DFT results

compound, space group, case, functional, remark, result
1T-SnSSe, -, "2D slab, 3 layers", PBE+D3(BJ), -, average nearest-neighbor distance 2.639 Å; thickness excluding van der Waals radii 14.93 Å; mean interlayer distance 5.928 Å
(111)-oriented ordered Ca₀.₂₅Sr₀.₇₅ surface, Pm3̄m, 13.6 Å film, PBE, -, surface energy 0.35 J/m^2
(112̄0)-oriented Co1 Cu1 surface, P6̄m2, 4.9 Å film, PBEsol, -, average DOS within approximately ±0.2 eV of the Fermi level 1.118 states/eV per atom; maximum local spin moment 1.863 Bohr magnetons
ordered Cd₀.₅Zn₀.₅S, P4̄m2, "neutral Zn-on-Cd antisite, 32-atom cell, from the pure elements", PBE, -, energy of formation -0.30 eV
PtSeTe, P3m1, "(11-20) surface, 3.9 Å film", PBEsol, -, calculated band gap 0.29 eV
Pb5Se4Te, C2/m, "(100) surface, 6.3 Å film", optB86b-vdW, -, ionisation energy 4.73 eV
ordered PdTe₀.₇₅Se₀.₂₅S, P1, -, PET-OMAD-S+D3(BJ) (machine-learned potential), doubtful: it relaxed to a cell whose proportions differ from the given one's by over 8%, B_0 58 GPa
alpha-tin(II) oxide, -, "neutral Sn vacancy, under -0.75% of biaxial strain in the (001) plane, 32-atom cell", LDA, -, average DOS within approximately ±0.4 eV of the Fermi level 0.118 states/eV per atom